DFT results

## HCl/α-MoO3(010) adsorption system (0.8 molecules nm⁻², initially clean surface), simulation cell with a 1.29 nm² cross-section parallel to the surface
RPBE//r²SCAN+rVV10 results
remark: the slab may be too thin
change in vacuum level on surface modification, aligned to the potential in the slab interior: 0.02 eV

## initially bare Cu2O(111) surface at HBr coverage of 2.4 nm⁻², simulation cell with a 1.24 nm² cross-section parallel to the surface
r²SCAN+rVV10 results
remark: a rebuilt layer, which a real surface needn't reach
change in vacuum level on surface modification, aligned to the potential in the slab interior: 0.38 eV

## Si(110):H with one H on every top-layer Si atom, plus 9.6 adsorbed H per nm², simulation cell with a 1.25 nm² cross-section parallel to the surface
HSE06//r²SCAN+rVV10 results
remark: a rebuilt layer, which a real surface needn't reach; r2SCAN+rVV10 missed its lab check on level shifts
change in vacuum level on surface modification, aligned to the potential in the slab interior: 0.09 eV

## structurally rearranged OH-functionalized amorphous SiO2 that has adsorbed 0.7 HCl molecules per square nanometer, simulation cell with a 1.45 nm² cross-section parallel to the surface
r²SCAN+rVV10 results
remark: a rebuilt layer, which a real surface needn't reach; one patch of a glass that a learned potential made
change in vacuum level on surface modification, aligned to the potential in the slab interior: 0.35 eV

## initially bare tetragonal SrTiO3(001), TiO2-ended, after adsorbing 2.5 HCl per nm², 1.21 nm² cell
rev-vdW-DF2//r²SCAN+rVV10 results
change in vacuum level on surface modification, aligned to the potential in the slab interior: 1.19 eV

## fluorinated anatase TiO2(101), with 5.2 terminal F and 5.2 bridging F per nm², after adsorbing 3.4 HF per nm², simulation cell with a 1.16 nm² cross-section parallel to the surface
rev-vdW-DF2//r²SCAN+rVV10 results
remark: a rebuilt layer, which a real surface needn't reach
change in vacuum level on surface modification, aligned to the potential in the slab interior: -0.17 eV

## amorphous Si2N2O with 1.7 NH2, 3.4 OH and 3.4 NH per nm², after adsorbing 6.8 HCl per nm², simulation cell with a 1.18 nm² cross-section parallel to the surface
HSE06//r²SCAN+rVV10 results
remark: a rebuilt layer, which a real surface needn't reach; one patch of a glass that a learned potential made; the starting surface has a lower form
change in vacuum level on surface modification, aligned to the potential in the slab interior: 1.33 eV

## initially bare 4H-SiC(11-20), after adsorbing 7.5 F per nm², 1.07 nm² cell
HSE06//r²SCAN+rVV10 results
remark: r2SCAN+rVV10 missed its lab check on level shifts
change in vacuum level on surface modification, aligned to the potential in the slab interior: 1.11 eV